Computed values

Q: What does PBEsol on HSE06 geometries give for a substitutional Si impurity at the Al site adjacent to an interstitial H atom in alpha-Al<sub>2</sub>O<sub>3</sub> (space group #167) (charge -1, spin 1/2, about C3 symmetry, nucleus: Al with 6 O at 1.88 to 1.96 Å, 3.1 Å from the atom with the most spin) (remark: the isotropic part lacks core polarization)?
A: The isotropic hyperfine parameter a for ²⁷Al is -5.40 MHz and the ²⁷Al dipolar hyperfine coupling b (A<sub>∥</sub> = a<sub>iso</sub> + 2b) is 0.80 MHz.

Task: estimate the PBEsol on HSE06 geometries result for Ge on N's site in wurtzite AlN (space group P63mc) (charge +2, spin 3/2, about C3v symmetry, nucleus: Al with 4 N at 1.86 to 1.90 Å, 4.9 Å from the atom with the most spin, mean of 6 alike) (remark: the isotropic part lacks core polarization).
Answer: isotropic hyperfine parameter a for ²⁷Al 3.20 MHz and ²⁷Al dipolar hyperfine coupling b (A<sub>∥</sub> = a<sub>iso</sub> + 2b) 0.65 MHz